Computed values

| Compound | Case | Theory | Remark | Result |
|---|---|---|---|---|
| HF/H3PO4-induced Si–N scission in Si(CH3)2(NH2)-NHSiH3 (a cluster mimicking SiCN) in aqueous medium | 3 further explicit waters, etchant at 1 mol/L, its parts already together, associative path | r²SCAN-D4/SMD//B3LYP-D4 | this method missed its lab check; the change with temperature is unreliable; ωB97M-V's Si-N barriers are far below those from measured etch rates | log10 of the per-bond transition state theory rate in s⁻¹ at 80 °C with 1 M preformed etchant complex 8.0; log10 of the per-bond transition state theory rate in s⁻¹ at 160 °C with 1 M preformed etchant complex 8.9 |
| H3O⁺-assisted hydrolysis of GeH2(OH)–SeGeH3 (a cluster mimicking GeSe) at the Ge–Se bond in water | 3 further explicit waters, etchant at 1 mol/L, associative path | r²SCAN-D4/SMD//B3LYP-D4 | this method missed its lab check; the change with temperature is unreliable; probably too high, as the hydronium must stay beside the bond | log10(k_Eyring/s⁻¹) per bond at 80 °C with 1 mol/L etchant -3.5; log10(k_Eyring/s⁻¹) per bond at 160 °C with 1 mol/L etchant -2.3 |
| Si–N bond cleavage by F⁻ in the silicon nitride cluster model Si(NH2)F2-N(SiH3)2 in aqueous solution | 3 further explicit waters, etchant at 1 mol/L, associative path | ωB97M-V/C-PCM//B3LYP-D4 | this method missed its lab check; probably overstates the barrier, as another protonated group would leave first; ωB97M-V's Si-N barriers are far below those from measured etch rates | log10(k_Eyring/s⁻¹) per bond at 25 °C with 1 mol/L etchant -0.2 |
| Ge-Ge scission by HF2⁻(aq) (Ge model cluster: Ge(GeH3)(OH)2-GeH3) | 6 further explicit waters, etchant at 1 mol/L, associative path | PBE0-D3(BJ)/SMD//B3LYP-D4 | this method missed its lab check; the change with temperature is unreliable; ωB97M-V's barriers for Ge and SiGe are far above those from measured etch rates | log10(k_Eyring/s⁻¹) per bond at 80 °C with 1 mol/L etchant -6.2 |